Calculated properties

In-Ga-Zn oxide (amorphous, 2:1:3 metal atomic ratio), Zn atom (neighbours O at 1.95 and 2.05 Å; nearest metal Zn at 2.89 Å; 1.87 Å from the defect) with the most spin in its sphere at an O vacancy holding one H (charge 0; as H on metal; the missing O was bonded to 1 In and 2 Zn; nearest metals Zn at 1.9 Å, In at 2.2 Å, Zn at 2.2 Å, In at 2.8 Å and Zn at 3.1 Å) by DFT (r2SCAN) (remark: not checked against measurements; a learned potential made the glass; it may ionize in a larger cell; the isotropic part lacks core polarization; this form is never the stable one in HSE06) → isotropic HFCC of ⁶⁷Zn 765 MHz, ⁶⁷Zn HFC tensor principal value of least magnitude 756 MHz, zinc-67 principal hyperfine parameter A of intermediate magnitude 757 MHz, largest-magnitude principal value of the ⁶⁷Zn hyperfine tensor 782 MHz
β-trisilicon tetranitride, pair made of Al at the Si position and antisite Si on the N sublattice, N site with 3 Si ligands, mean bond length 1.74 Å, net spin moment 1 μB when the charge is -1 and 0 μB when it is -2 by hybrid DFT (HSE06) (remark: one charge is never the lowest (negative U); the pair isn't bound at some charges; such values missed their lab check) → PL band width W(0 K) for electron capture by the -1 state 0.53 eV, FWHM at 0 K of the luminescence from hole capture by a centre of charge -2 0.54 eV
4H-SiC (P63mc), Ga on Si's site next to interstitial H, on the quasi-cubic site of Si, net spin 1 μB at charge -1 and 0 μB at charge -2 by hybrid DFT (HSE06) (remark: one charge is never the lowest (negative U); the pair isn't bound at some charges) → mass-weighted displacement ΔQ between charge states -1 and -2 1.11 amu^½ Å, maximum atomic displacement between charge states -1 and -2 0.24 angstrom
body-centered cubic elemental tantalum, vacancy-assisted diffusion of substitutional Pd on Ta sites, path: the lowest for long-range travel by DFT (PBEsol) (remark: this method missed its lab check) → activation volume for migration (positive when the barrier increases with pressure) 1.8 Å^3, lowest slope of migration energy vs. tensile biaxial strain in the (110) plane among hop orientations -40 meV/%, dE_m/dε for in-plane biaxial strain, (110) plane (ε > 0 in tension, max. over orientations) -4 meV/%, dE_m/dε (uniaxial stress ∥ [100], tensile ε > 0) -6 meV/%
clean wurtzite ZnO(10-10), ordered monolayer of the carboxylic acid C7H5F9O2 (R-COOH → RCOO* + H*, R = 1H,1H,2H,2H-perfluorohexyl, H* on a surface anion), 1-molecule cell, 2.98 molecules/nm² by r2SCAN+rVV10 on rev-vdW-DF2 geometries (remark: not checked against measurements) → ΔE_rxn per molecule (vs uncoated surface + gas, negative if favourable) -3.14 eV
a free-standing (-111) film of 6 cation layers cut from monoclinic (P21/c) Hf0.5Zr0.5O2, Hf and Zr in alternate planes, with 2 H2O taken up on each face, doped with 2 La for Hf and 1 O vacancy per 44 Å² cell, dopants in the second cation layer at the face with the higher vacuum level before doping by PBEsol on r2SCAN+rVV10 geometries (remark: not checked against measurements; sensitive to the arrangement of H) → change in vacuum level difference upon doping (initially higher-E_vac face minus initially lower-E_vac face) -0.09 eV
uncoated AlN(10-10) substrate, ordered monolayer of C6H6O (R-OH → RO* + H*, R = phenyl, H* on a surface anion), 1-molecule cell, 3.24 molecules/nm² by rev-vdW-DF2 → average number of bonds to the surface 1 per molecule, bond distance between the adsorbate O and the surface Al 1.79 angstrom
cubic Sc2O3 (Ia-3), Pt on Sc's site, on the 24d site with 6 O neighbours at a mean 2.12 Å, with the pure elements as reservoirs by r2SCAN with HSE06 band edges (remark: not checked against measurements) → energy of defect formation with the Fermi level at the gap centre 9.59 eV, stable charge state q at midgap EF 0.00 e
α-aluminum(III) oxide (#167), pair made of Zr at the Al position and H at an interstitial site, charge -1, spin 1/2, about C1 symmetry, nucleus: O with 4 Al at 1.85 to 1.99 Å, 3.21 Å from the atom with the most spin by hybrid DFT (HSE06) → ¹⁷O hyperfine coupling (Axx + Ayy + Azz)/3 -7.14 MHz, electron–nuclear dipolar coupling constant T for ¹⁷O (A∥ = A_iso + 2T) -0.92 MHz, eQV_zz/h at the ¹⁷O nucleus 2.35 MHz, EFG asymmetry parameter η 0.41, spin density integrated over the atom's Voronoi cell 0.013 electrons, s-projected spin magnetization within the atom's PAW sphere 0.001 electrons
Rh (Fm-3m), in uniaxial strain normal to (110), lateral lattice held by DFT (r2SCAN) (remark: run without spin, though a magnetic state lies lower at the highest stress; past the first instability in r2SCAN) → smallest Christoffel matrix eigenvalue ρv² over all directions at 12% tensile strain 5.6 GPa, smallest Christoffel matrix eigenvalue ρv² over all directions at 21% tensile strain -37.4 GPa
bare α-quartz SiO2(0001), closed by siloxane bridges, etch step (*O)2SiF2 + H2O(g) → (*O)SiF2(OH) + *OH (H2O breaking the Si-O back bond; once the site has reacted with 2 HF), periodic surface cell, 1.44 nm² in area by transition-state theory on ωB97M-V//r2SCAN+rVV10 (remark: r2SCAN+rVV10 missed its lab check on barriers) → base-10 logarithm of the forward rate per unoccupied site in s⁻¹, from the gas at 1 Torr, 25 °C -11.0, base-10 logarithm of the forward rate per unoccupied site in s⁻¹, from the gas at 1 Torr, 250 °C -5.8, base-10 logarithm of the forward rate per unoccupied site in s⁻¹, from the gas at 1 Torr, 600 °C -2.8, log10 of the rate constant (s⁻¹) from the adsorbed state at 25 °C -6.5, log10 of the rate constant (s⁻¹) from the adsorbed state at 250 °C 0.6, log10 of the rate constant (s⁻¹) from the adsorbed state at 600 °C 4.4
In-Ga-Zn oxide (amorphous, 10:1:1 metal atomic ratio), Zn atom (bonded to 5 O; to 4 O without the defect; 2.48 Å from the defect) at interstitial H (charge +1; as a hydroxyl; nearest metals Zn at 2.5 Å, In at 2.8 Å, In at 2.9 Å, In at 2.9 Å and In at 3.0 Å) by LAK on r2SCAN geometries (remark: such values missed their lab check; a learned potential made the glass) → ⁶⁷Zn C_Q 16.5 MHz
gaseous MgHCl, name: chlorohydridomagnesium by binary-encounter-Bethe (BEB) theory on G0W0 levels//ωB97X-D3(BJ) (remark: not checked against measurements) → electron kinetic energy at the ionisation cross-section peak (E_peak) 58 eV
ZB gallium monoarsenide, pair made of antisite As on the Ga sublattice and a vacant Ga site, charge 0, spin 1/2, about C1 symmetry, nucleus: As with 4 Ga at 2.45 to 2.48 Å, 4.05 Å from the atom with the most spin by hybrid DFT (HSE06) (remark: probably depends on the cell's size; the isotropic part lacks core polarization; in a test radical the isotropic part was over 25% off the all-electron value) → isotropic part of the ⁷⁵As hyperfine interaction 21.1 MHz, ⁷⁵As anisotropic hyperfine constant b (A∥ = a + 2b) 19.5 MHz
PtAl2 (platinum dialuminide) (#225), freestanding nanowire (growth direction [100], diameter 0.94 nm), 24 atoms per unit cell, composition Al16Pt8 by PBEsol on rescaled r2SCAN geometries (remark: not checked against measurements) → excess energy with respect to bulk at 0 K 0.767 eV per atom, excess energy normalized by the nominal surface area at 0 K 1.69 J/m^2
BN (F-43m), vacancy of B next to interstitial H, charge +1, spin 3/2, about C3v symmetry, nucleus: N with 3 B at 1.53 Å, with the most spin, mean of 3 alike by hybrid DFT (HSE06) (remark: a state with opposed spins is lower; not HSE06's ground state) → p contribution to the site's PAW-sphere spin magnetisation 0.499 electrons